crystal	system	functional	remark	chain tilt with respect to the substrate normal [°]
pristine (110) surface of rutile TiO2	ordered monolayer of the carboxylic acid C9H18O2 (R-COOH → RCOO* + H*, R = octyl, H* on a surface anion), 2.61 molecules/nm², 1 per cell	rev-vdW-DF2	this kind of calculation missed its lab check; sensitive to the slab's thickness; such tilts were far too large	62
clean (100) facet of TiC	ordered monolayer of the phosphonic acid C12H27O3P (R-PO(OH)2 → RPO3H* + ½ H2, R = dodecyl), 3.57 molecules/nm², 1 per cell	rev-vdW-DF2	this kind of calculation missed its lab check; such tilts were far too large	51
(111) face of bare aluminum	ordered monolayer of the carboxylic acid C5H10O2 (R-COOH → RCOO* + ½ H2, R = butyl), 4.84 molecules/nm², 1 per cell	rev-vdW-DF2	this kind of calculation missed its lab check; such tilts were far too large	37
(111) face of bare platinum	ordered monolayer of the alkyne C8H6 (R-C≡CH → RCC* + ½ H2, R = phenyl), 3.75 molecules/nm², 1 per cell	rev-vdW-DF2	this kind of calculation missed its lab check; such tilts were far too large	22
(111) face of bare nickel	ordered monolayer of the carboxylic acid C7H5F9O2 (R-COOH → RCOO* + ½ H2, R = 1H,1H,2H,2H-perfluorohexyl), 2.4 molecules/nm², 1 per cell	rev-vdW-DF2	this kind of calculation missed its lab check; such tilts were far too large	65
bare Cu(111)	ordered monolayer of the carboxylic acid C8H8O2 (R-COOH → RCOO* + ½ H2, R = benzyl), 3.64 molecules per nm², 1 per cell	rev-vdW-DF2	this kind of calculation missed its lab check; such tilts were far too large	57
(111) face of bare iridium	ordered monolayer of the thiol C11H24S (R-SH → RS* + ½ H2, R = undecyl), 5.24 molecules/nm², 1 per cell	rev-vdW-DF2	this kind of calculation missed its lab check; such tilts were far too large	3
(111) face of bare palladium	ordered monolayer of the carboxylic acid C11H5F17O2 (R-COOH → RCOO* + ½ H2, R = 1H,1H,2H,2H-perfluorodecyl), 3.05 molecules/nm², 1 per cell	rev-vdW-DF2	this kind of calculation missed its lab check; r2SCAN+rVV10's magnetism here may be an artefact; such tilts were far too large	46
(110) face of bare tungsten	ordered monolayer of the phosphonic acid C18H39O3P (R-PO(OH)2 → RPO3H* + ½ H2, R = octadecyl), 4.72 molecules/nm², 1 per cell	rev-vdW-DF2	this kind of calculation missed its lab check; such tilts were far too large	34
(111) face of bare gold	ordered monolayer of the sulfonic acid C4H10O3S (R-SO3H → RSO3* + ½ H2, R = butyl), 3.43 molecules/nm², 1 per cell	rev-vdW-DF2	this kind of calculation missed its lab check; such tilts were far too large; without the herringbone reconstruction	49
bare Rh(111)	ordered monolayer of the carboxylic acid C12H22O2 (R-COOH → RCOO* + ½ H2, R = undec-10-enyl), 4.02 molecules per nm², 1 per cell	rev-vdW-DF2	this kind of calculation missed its lab check; such tilts were far too large	45
pristine (110) surface of rutile SnO2	ordered monolayer of the sulfonic acid C12H26O3S (R-SO3H → RSO3* + H*, R = dodecyl, H* on a surface anion), 2.33 molecules/nm², 1 per cell	rev-vdW-DF2	this kind of calculation missed its lab check; sensitive to the slab's thickness; such tilts were far too large	65
bare NiAl(110)	ordered monolayer of the phosphonic acid C11H26NO3P (R-PO(OH)2 → RPO3H* + ½ H2, R = 11-aminoundecyl), 4.33 molecules per nm², 1 per cell	rev-vdW-DF2	this kind of calculation missed its lab check; such tilts were far too large	38
bare Ti(0001)	ordered monolayer of the phosphonic acid C4H11O3P (R-PO(OH)2 → RPO3H* + ½ H2, R = butyl), 4.49 molecules per nm², 1 per cell	rev-vdW-DF2	this kind of calculation missed its lab check; r2SCAN+rVV10's magnetism here may be an artefact; such tilts were far too large; without spin, though the layer may be magnetic	23
clean (110) facet of RuO2	ordered monolayer of the sulfonic acid C4H10O3S (R-SO3H → RSO3* + H*, R = butyl, H* on a surface anion), 2.55 molecules/nm², 1 per cell	rev-vdW-DF2	this kind of calculation missed its lab check; r2SCAN+rVV10's magnetism here may be an artefact; such tilts were far too large; without spin, though the layer may be magnetic	73
adsorbate-free β-phase Ga2O3(010)	ordered monolayer of the amine C12H27N (R-NH2 → RNH2*, R = dodecyl), 1.46 molecules/nm², 1 per cell	rev-vdW-DF2	this kind of calculation missed its lab check; such tilts were far too large	87